Computed values

Formula	Space group	Theory	Result
cesium mercury nickel bromide Cs2Hg2NiBr8	C2/m, No. 12	hybrid DFT (HSE06)	maximum absolute site-projected moment within Ni spheres 1.67 μ_B
Cs2CaZn3F12	R-3m	hybrid DFT (HSE06)	maximum absolute site-projected moment within Zn spheres 0.25 μ_B; maximum absolute site-projected moment within F spheres 0.16 μ_B